w-aluminium nitride, K_Al center, net spin 0 μB at charge +2 and 1 μB at charge +1
functional: HSE06 hybrid DFT
remark: the spin is unsure; may be a broken-symmetry spin state; such energies were too low in their lab check
vertical photoluminescence energy for electron capture at charge +2: 4.27 eV
vertical valence-band-to-defect transition energy, initial charge +2: 1.33 eV

bixbyite In2O3 in Ia-3, Sn on In's site next to interstitial O, charge 0, spin 1/2, on the In site with 6 O at a mean 2.19 Å, about C1 symmetry, nucleus: In with 6 O at 2.11 to 2.22 Å, 2.11 Å from the atom with the most spin
functional: HSE06 hybrid DFT
remark: this charge is never the stable one
quadrupolar coupling constant CQ of ¹¹⁵In: 193 MHz
EFG asymmetry parameter η: 0.28
Voronoi spin population of the atom: -0.007 electrons
l = 0 projected spin population in the atom's PAW sphere: -0.003 electrons
p-orbital spin population in the atom's PAW sphere: -0.005 electrons

α-AlF3(11-20), top Al atom (originally bonded to 5 F) carrying 3 NMe2 (the surface has 3 F fewer), 1.39 nm² cell
functional: r2SCAN+rVV10
remark: a state may be metastable
atomic charge of Al from Bader analysis: 2.54 e
combined Bader charge of the ligands: -2.36 e
Al atom outward displacement: 0.93 Å
d_min(Al–surface): 1.88 Å
CN of Al to the surface (remaining bonds, excluding ligands): 2

oxygen vacancy with incorporated chlorine near the interface between amorphous La₂O₃ and the amorphous SiO₂ beneath it, 0.5 Å into the amorphous La2O3 from interface 1
functional: r2SCAN meta-GGA
remark: one site in one model; shallow levels aren't counted; includes a wider rearrangement of the stack; its depth differs with its charge
preferred charge state for a Fermi level at the valence band top of amorphous La₂O₃: 1 e
equilibrium defect charge in the n-type limit, EF = EC of amorphous La₂O₃: -1 e

clean Si(100)-p(2×2) with buckled dimers, N atom (bonded to C and Ta) of intact adsorbed Ta(NtBu)(NEt2)3, coverage 0.42 per nm²
functional: HSE06 ΔSCF on r2SCAN+rVV10 geometries
remark: not checked against measurements; at best metastable, as a reacted form is lower
core-level N 1s binding-energy shift (relative to N bonded to C and Ta in gaseous Ta(NtBu)(NEt2)3): 0.76 eV

nickel (Ni) in Fm3̄m, no. 225, in shear on (111) along [1-10], other stresses relaxed
functional: r2SCAN meta-GGA
remark: the same calculation in PBEsol missed its lab check
τ_ideal (true shear stress, first peak): 7.46 GPa

a-InGaZnO (In:Ga:Zn = 2:1:2), Zn atom (bonded to 5 O; to 4 O without the defect; 3.80 Å from the defect) at an O vacancy (charge +2; the missing O was bonded to 3 In; nearest metals In at 2.3 Å, In at 2.4 Å, In at 2.5 Å, Zn at 3.2 Å and In at 3.4 Å)
functional: LAK on r2SCAN geometries
remark: such values missed their lab check; a learned potential made the glass; includes a lasting rearrangement of the glass
⁶⁷Zn quadrupolar coupling constant C_Q: 20.9 MHz

W_3 on clean GaAs(110), lowest form found, including any reaction with the surface
functional: rev-vdW-DF2
remark: the same calculation in r2SCAN+rVV10 missed its lab check; may include a change of the surface itself; an atom lies within the surface; it reacts with the surface, and a lower structure may well be missing
Eb/n relative to isolated adatoms (positive = attractive): 0.75 eV

amorphous In-Zn oxide (In:Zn = 1:1), O atom (neighbours Zn at 1.92 Å (which has 4 O), In at 2.09 Å (6 O), In at 2.13 Å (5 O)), defect-free, quenched sample 7, 1 eV broadening, energy scale calibrated to ZnO's measured peak
functional: r2SCAN with a full core hole
remark: not checked against measurements; a learned potential made the glass
X-ray absorption cross-section σ at O K-edge peak 1 of 4: 0.97 Mb
X-ray absorption cross-section σ at the 2nd of 4 O K-edge peaks: 0.70 Mb
σ_peak (O K-edge XAS, peak 3 of 4): 0.67 Mb
σ_abs at the 4th of 4 O K-edge maxima: 0.49 Mb

Si₄O₅N₂ layer on the (001) surface of silicon, Si atom (bonded to 2 N at 1.80 to 1.88 Å and 2 Si at 2.40 to 2.51 Å; 1.6 Å from the defect's centre; 1.5 Å into the amorphous Si4O5N2 from the interface) at an N vacancy (charge 0; spin moment 1 μB; 1.6 Å into the amorphous Si4O5N2 from the interface) in a stack
functional: HSE06 ΔSCF
remark: atoms' shifts narrowly missed their lab check; one small model of the interface; the mean of any spin-split line; the carrier is trapped on other atoms nearby; the frozen core made Si's shifts 12% too large in test molecules; includes this model's interface dipole
ΔBE(Si 2p) vs. the interior mean of defect-free Si: 2.29 eV

cubic yttrium sesquioxide, Ni_Y center, charge 0, spin 1/2, on the Y site with 6 O at a mean 2.28 Å, about Ci symmetry, nucleus: O with 1 Ni at 2.00 Å and 3 Y at 2.32 to 2.37 Å, 2.0 Å from the atom with the most spin, mean of 2 alike
functional: HSE06 hybrid DFT
smallest-magnitude principal value of the ¹⁷O hyperfine tensor: -11.2 MHz
¹⁷O HFC principal value Aii (second largest in magnitude): -11.6 MHz
¹⁷O principal hyperfine coupling constant (largest in magnitude): 14.7 MHz
core spin-polarisation contribution to A_iso(¹⁷O): -8.89 MHz

monoclinic zirconium(IV) oxide, Ni_Zr center, net spin 2 μB at charge -2 and 1 μB at charge -3
functional: DD-r2SCAN
ΔQ in the one-dimensional configuration coordinate diagram (-2/-3): 7.64 amu^½ Å
largest shift in atomic position between the relaxed -2 and -3 charge states: 0.92 Å

P_Si–H complex near the Si(001)/Si₃N₄ interface, 9.3 Å into the Si from interface 1
functional: HSE06 hybrid DFT
remark: one site in one model; the passivant doesn't stay bonded at the defect; its depth differs with its charge
net spin moment, q = 0: 0.00 μ_B

amorphous In-Ga-Zn oxide (In:Ga:Zn = 3:2:1), O atom (bonded to 2 In, 1 Ga and 1 Zn at 1.88 to 2.65 Å), defect-free, quenched sample 6
functional: r2SCAN with semicore states
remark: such values missed their lab check; a learned potential made the glass
NQCC C_Q for ¹⁷O: 4.53 MHz

S-doped GaP (F-43m, 3.9×10²⁰ cm⁻³, 1.56% of P sites substituted), periodic array of neutral dopants, at the undoped r2SCAN lattice, no spin-orbit coupling
functional: TASK on r2SCAN geometries
remark: not checked against measurements
calculated undoped host band gap: 2.368 eV

titanium diboride (TiB₂) in P6/mmm, no. 191, Sn_B center
functional: PBEsol on r2SCAN geometries
remark: not checked against measurements; may not be converged with the cell's size
defect formation energy of dissolved Sn, chemical potentials fixed by bulk Sn and bulk B: 8.76 eV

monoclinic hafnium(IV) oxide, Sr_Hf–Ta_Hf, in its lowest form at each charge
functional: r2SCAN meta-GGA
remark: not checked against measurements
ΔV_rel (q = -1, EF = EV): 10.2 Å3
trace of the relaxation volume tensor for q = -1, EF at the CBM: 9.3 Å3
strain derivative of the defect formation energy, dE_f/dε, for biaxial tension in the (001) plane, q = -1, EF at the VBM: -220 meV/%
formation energy strain slope, uniaxial tension ∥ [100], q = -1, EF − E_VBM = 0: -104 meV/%

CH₃OH* decomposition to CH₃* and OH* over the Si-terminated (210) facet of HfSi (lattice parameters ordered b < c < a)
functional: harmonic transition-state theory on RPBE//rev-vdW-DF2
base-10 logarithm of the forward reaction rate constant in s⁻¹ at 200 °C: 2.5
base-10 logarithm of the forward reaction rate constant in s⁻¹ at 300 °C: 4.6
base-10 logarithm of the forward reaction rate constant in s⁻¹ at 400 °C: 6.1
log10 of the reverse rate constant in s⁻¹ at 300 °C, per site at unit coverages: -1.7
log10 of the fraction of gas-phase collisions with the surface that lead to reaction at 300 °C: -6.6

elementary step RuH₂(PF₃)₄* → RuH₂(PF₃)₃* + PF₃* over the Al termination of RuAl(100) in the presence of preadsorbed hydrogen (13.6 atoms/nm²), 1.61 nm² cell
functional: r2SCAN+rVV10//rev-vdW-DF2
remark: the same calculation in rev-vdW-DF2 missed its lab check on clean surfaces' barriers; any barrier to entering the layer is left out; only an estimate, as no saddle converged
TS energy vs. gas-phase reactant: -0.76 eV

one Sc atom on free-standing monolayer 1H-WS2 with O in place of one S of the upper face, at the transition state for passing through
functional: r2SCAN+rVV10
shortest scandium–tungsten distance: 2.46 Å
deformation energy, E_def, of the 2D sheet: 8.25 eV

chlorine interstitial (Cl_i) in amorphous In-Ga oxide with In:Ga = 1:2, at a site where it rests at charge -1 as a chloride ion, with Cl bonded to Ga at 2.45 Å, In at 2.84 Å, In at 2.99 Å, Fermi level at the conduction band minimum, against ½Cl2
functional: DD-PBE0
remark: a learned potential made the glass; not checked against measurements; one site in one model; includes a lasting rearrangement of the glass
energy required to form the defect in charge state -1: -1.14 eV

alpha-aluminum(III) oxide in R3̄c, no. 167, Hf_Al–Zr_Al, in its lowest form at each charge
functional: r2SCAN meta-GGA
remark: the supercell may bias an open shell's anisotropy; not checked against measurements
P_min (q = -1, EF at VBM), lowest principal value of the elastic dipole tensor Pij (P > 0 for expansion): 30.4 eV
intermediate principal value of the force dipole tensor (elastic dipole, positive for dilation of the crystal) in the -1 charge state, EF at the valence band top: 41.4 eV
most positive principal value of the elastic dipole tensor for charge state -1, Fermi level pinned at the VBM (positive for an expansive defect): 53.1 eV

β-Si3N4(0001) with 6.0 NH2 and 6.0 NH per nm², C atom (in C5H4F3O2, which has no bond to the surface; bonded to H and 2 C) of reacted trifluoroacetylacetone (enol) (split into C5H4F3O2 (with no bond to the surface) and H (on N)), coverage 0.67 per nm²
functional: PBEsol ΔSCF on r2SCAN+rVV10 geometries
remark: its lab check passed, but had no case like this; other products may be lower
C 1s core ionization energy (relative to the vacuum level of the surface with no adsorbate, calibrated using one experimental peak): 288.16 eV

amorphous In-Zn oxide (In:Zn = 2:1), O atom (neighbours Zn at 2.05 Å (which has 4 O), In at 2.09 Å (5 O), In at 2.22 Å (6 O), In at 2.22 Å (6 O); 3.5 Å from the defect) at an O vacancy holding one H (charge -1; as H on metal; the missing O was bonded to 2 In and 1 Zn; nearest metals In at 1.4 Å, In at 2.0 Å, Zn at 3.1 Å, Zn at 3.2 Å and In at 3.7 Å)
functional: LAK on r2SCAN geometries
remark: such values missed their lab check; a learned potential made the glass; metals trap two of the electrons, and in HSE06 such forms are almost never as stable as charge +1; includes a lasting rearrangement of the glass
NQCC C_Q for ¹⁷O: -2.22 MHz
EFG asymmetry parameter η: 0.71

amorphous In-Ga-Zn oxide (In:Ga:Zn = 4:2:3), O atom (neighbours Zn at 1.86 Å (which has 4 O), In at 2.04 Å (6 O), In at 2.05 Å (5 O)), defect-free, quenched sample 6, 1 eV broadening, energy scale calibrated to ZnO's measured peak
functional: LAK with a full core hole on r2SCAN geometries
remark: not checked against measurements; a learned potential made the glass
X-ray absorption cross-section σ at O K-edge peak 1 of 4: 1.10 Mb
X-ray absorption cross-section σ at the 2nd of 4 O K-edge peaks: 0.75 Mb
σ_peak (O K-edge XAS, peak 3 of 4): 0.78 Mb
σ_abs at the 4th of 4 O K-edge maxima: 0.44 Mb

self-adatom on Ru(101̄5) precovered with 11.8 O atoms nm⁻², 1.35 nm² cell
functional: rev-vdW-DF2
remark: the layer rearranges into a higher form than its reference, and a lower one may exist; the search may have missed a lower arrangement of the layer
net Bader charge of the adsorbate: 0.88 e
ΔΦ_ads: -0.02 eV
highest harmonic wavenumber of the adsorbate: 333 1/cm

C in Fd-3m, Co on C's site, charge 0, spin 1/2, about C2v symmetry, nucleus: C with 4 C at 1.52 to 1.55 Å, 3.91 Å from the atom with the most spin, mean of 2 alike
functional: HSE06 hybrid DFT
smallest-magnitude principal component of the carbon-13 HFC tensor: 20.8 MHz
principal ¹³C hyperfine coupling constant of intermediate magnitude: 21.0 MHz
largest-magnitude principal value of the ¹³C hyperfine tensor: 29.4 MHz
core-polarization contribution to the ¹³C isotropic hyperfine coupling constant: -2.46 MHz

wurtzite GaN in P63mc, interstitial Pt, charge +3, spin 1/2, about C1 symmetry, nucleus: Pt with 6 N at 2.05 to 2.40 Å and 4 Ga at 2.40 to 2.71 Å, part of the defect and with the most spin
functional: r2SCAN on HSE06 geometries
remark: this charge is never the stable one
Voronoi spin population of the atom: 0.452 electrons

tungsten mononitride (WN) in Pm3̄m, no. 221, Clᵢ center, most stable site, Cl takes a site of N and pushes that atom out, Cl next to 4 W and 8 N, host N displaced off the lattice sites, Cl taken from HCl with release of H2
functional: r2SCAN+rVV10 on rescaled r2SCAN geometries
remark: not checked against measurements; the lowest interstitial has a host atom off its site, which may take a high barrier to reach; in the undisturbed crystal it would dissolve less, bind to vacancies much more strongly and perhaps move faster
solution energy without ZPE correction: 3.80 eV
energy of dissolution (r2SCAN ZPVE included): 3.82 eV

iridium monosilicide (IrSi) in Pnma, no. 62, Ni_Si center, rich limits set by the pure elements or spontaneous vacancies, ignoring other compounds
functional: RPBE on r2SCAN geometries
remark: not checked against measurements
defect formation energy of dissolved Ni, Ir-rich chemical potentials, bulk Ni reference: 1.27 eV
defect formation energy of dissolved Ni, Si-rich chemical potentials, bulk Ni reference: 2.60 eV

the aqueous oxidation of the Si-H bond of Si(SiH3)(CH3)(OH)-H (a cluster model of silicon with carbon) by peracetic acid, 3 further explicit waters, etchant at 1 mol/L, multistep oxidation
functional: ωB97M-V/C-PCM//B3LYP-D4
remark: this method missed its lab check
lg(k/s⁻¹) per bond from Eyring theory at 25 °C and c(etchant) = 1 mol/L: -7.4

α-cristobalite SiO₂(101) surface with 4.9 single silanol groups per nm², band of the O-H stretch of weakly hydrogen-bonded OH bonded to Mo and Si (one mode per cell) at the reacting site after the step O-MoOCl3* + H → O-MoOCl2* + HCl (earlier: MoOCl4 binds at O-H and loses Cl as HCl), 1.6 nm² cell
functional: rev-vdW-DF2
remark: not checked against measurements; the product may have lower forms
integrated IR absorption intensity per cell, polarised along the surface normal: 0.6 km/mol